HfO<sub>2</sub>/SiO<sub>2</sub> bilayer on (001)-oriented Si<sub>0.75</sub>Ge<sub>0.25</sub> epitaxially strained to the Si lattice, Si dangling bond (backed by two Ge and one O) with added Br (charge 0; 0.6 Å into the amorphous SiO2 from the Si0.75Ge0.25/SiO2 interface at the channel's lower face; nearest its centre are Br at 1.1 Å, Si at 1.1 Å and O at 2.2 Å) in a stack / PBEsol on HSE06 geometries (remark: atoms' shifts narrowly missed their lab check; one small model of the interface; the alloy is an ordered stand-in) / defect-induced Ge 2p BE shift in the initial-state approximation (one atom, 4.4 Å from the defect center) 0.03 eV / defect-induced Si 2p BE shift in the initial-state approximation (one atom, 4.5 Å from the defect center) 0.04 eV / defect-induced O 1s BE shift in the initial-state approximation (one atom, 4.6 Å from the defect center) -0.02 eV / average initial-state Si 2p BE shift due to the defect for 2 atoms 4.7 Å from its center 0.04 eV / defect-induced O 1s BE shift in the initial-state approximation (one atom, 4.9 Å from the defect center) -0.04 eV